amorphous In-Ga-Zn oxide (In:Ga:Zn = 3:1:2), nearest metal to an H on metal at an O vacancy holding two H (charge +2); r²SCAN ΔSCF (remark: not checked against measurements; a learned potential made the glass; some sites include a lasting rearrangement of the glass); 1σ spread of the In 3d core-level binding-energy shift over 4 sites where that atom is In 0.27 eV